Calculated properties

At the rev-vdW-DF2//r²SCAN+rVV10 level, the reaction Ni(CO)4 → Ni(CO)3* + CO* (dissociative adsorption) on pristine Cu(111) surface (0.88 nm² supercell) (remark: r2SCAN+rVV10 missed its lab check on barriers) shows an activation barrier (from the adsorbed state) of 0.09 eV, a transition-state energy (relative to the separated reactants) of -0.55 eV, a reverse barrier of 0.26 eV and an overall barrier (largest rise from any state to a later one) of 0.09 eV.

According to r2SCAN meta-GGA, polar orthorhombic (Pca2_1) ZrO₂, Y on 3.12% of cation sites, Gd on 3.12% of cation sites, compensating O vacancies on 1.56% of O sites (fully relaxed, single Zr₃₀YGdO₆₃ SQS) (remark: not checked against measurements) has a Hill bulk modulus of 199 GPa and a Hill shear modulus of 97 GPa.

At the r²SCAN ΔSCF level, an O atom (neighbours Ga at 1.82 Å (which has 4 O), Ga at 1.88 Å (5 O), In at 2.10 Å (6 O); 3.42 Å from the defect) at an O vacancy holding two H (charge 0; as two H on metals; the missing O was bonded to 3 In and 1 Ga; nearest metals In at 2.1 Å, Ga at 2.2 Å, In at 2.4 Å, In at 2.4 Å and Ga at 3.7 Å) in amorphous oxide with a metal composition of In:Ga:Zn = 3:2:1 (remark: not checked against measurements; a learned potential made the glass) shows a core-level O 1s binding-energy shift (relative to its element's mean in the defect-free film) of -0.87 eV.

According to r²SCAN+rVV10, orthorhombic Pca2₁ Hf₀.₅Zr₀.₅O₂ (lattice-matched to the polar phase's (101) plane under -3% biaxial strain, own minimum-energy orientation, cation disorder from a single Hf₁₆Zr₁₆O₆₄ SQS) has a mean Bader charge of Hf of 2.72 e, a mean Bader charge of Zr of 2.68 e and a mean Bader charge of O of -1.35 e.